RPBE on rescaled r2SCAN geometries run on cubic scandium trialuminide (Pm-3m, no. 221), unsupported (111) film with a thickness of 3.07 nm, made, 13 atomic layers, with 3.5 N atoms/nm² adsorbed in an ordered layer on the top face, 300 K, current along [10-1] (remark: not checked against measurements) finished: ballistic conductance per width = 13.9 G₀/nm, ballistic conductance per cross-sectional area = 0.346 ×10¹⁵ S/m², ratio to the bulk's ballistic conductance per area = 0.617, ratio to the bulk's conductivity (at the same constant relaxation time) = 0.400, ratio to the clean film's ballistic conductance (along the same crystal direction) = 0.920
RPBE on rescaled r2SCAN geometries run on orthorhombic nickel monosilicide (Pnma, no. 62), unsupported (010) film with a thickness of 1.84 nm, made, 11 atomic layers, with 3.5 H atoms/nm² adsorbed in an ordered layer on the top face, 300 K, current along [001] (remark: not checked against measurements) finished: ballistic conductance per width (Fermi level shifted by -0.2 eV) = 8.16 G₀/nm, ballistic conductance per width (Fermi level shifted by -0.1 eV) = 8.24 G₀/nm, ballistic conductance per width (Fermi level shifted by +0.1 eV) = 7.67 G₀/nm, ballistic conductance per width (Fermi level shifted by +0.2 eV) = 7.45 G₀/nm